First-principles data

PBEsol at r2SCAN's lattice predicts that the P–C complex (P_Si–C_N) in orthorhombic Si2N2O (Cmc21, orthorhombic) (charge state +1, C1 symmetry) has a bond length P-O (at the defect) of 1.569 Å and a bond length C-P (at the defect) of 1.726 Å.